DFT results

- CHF3 adsorbed on the clean Cu2O(111) surface, coverage 0.81 per nm², intact: HSE06-D3//r2SCAN+rVV10 (remark: not checked against measurements; the surface is metastable, as it has a lower form) adsorption energy (negative if bound) -0.32 eV
- cleavage of the SeBr3–Br bond in gas-phase SeBr4: B2GP-PLYP-D3(BJ)//ωB97X-D3(BJ) (remark: not checked against measurements) bond dissociation energy at 0 K 1.24 eV
- wz-Al0.75Sc0.25N containing compensating V_cation (4.17% of cation sites) and V_N (4.17% of N sites), stress-free, one quasi-random Al34Sc12N46 cell: r2SCAN+rVV10 effective coordination number of Al 3.9, mean bond length of Al 1.895 Å, effective coordination number of Sc 4.0, mean bond length of Sc 2.079 Å, effective coordination number of N 3.7, mean bond length of N 1.926 Å
- aqueous oxidation of the Si-Si bond of Si(OSiH3)(SiH3)2-SiH3 (a cluster model of silicon under its native oxide) by HO2⁻, 3 further explicit waters, etchant at 1 mol/L, multistep oxidation: ωB97M-V/SMD//B3LYP-D4 (remark: this method missed its lab check) electronic energy of the product complex relative to the separated reactants -585.8 kJ/mol
- InCl3/(2×2)-O/Ir(111) with a quarter monolayer of fcc-site O, coverage 0.98 per nm², intact: r2SCAN+rVV10 (remark: not checked against measurements; partly dissociated, with a bond stretched by over 18%; counts from the monomer, though the vapour can be largely dimers) adsorption energy (negative if bound) -2.88 eV
- SiH3(NMe2) adsorbed on bare Rh(111), coverage 1.01 per nm², reacted: split into SiC2H6N (on Rh) and 3 × H (on Rh), 3 Si-H bonds opened: r2SCAN+rVV10 nonlocal dispersion term of the adsorption energy -0.49 eV
- surface reaction CH3N_ads → CH3_ads + N_ads on single-crystal Ru(0001): non-spin-polarized r2SCAN+rVV10//rev-vdW-DF2 in VASP (remark: the same calculation in rev-vdW-DF2 missed its lab check; these minima needn't be the lowest) forward barrier from the local minimum just before the transition state 1.460 eV, reverse barrier from the local minimum just after the transition state 1.769 eV
- nitrogen vacancy near the interface of (1-100)-oriented GaN with SiO2, 4.4 Å into the GaN from interface 2, at a site bonded to 4 Ga, Fermi level at the VBM of GaN, against N2 molecules: HSE (remark: one site in one model; not checked against measurements) formation energy (charge +3) 0.39 eV, formation energy (charge +2) 0.76 eV, formation energy (charge +1) 1.09 eV, formation energy (charge 0) 4.06 eV, formation energy (charge -1) 7.20 eV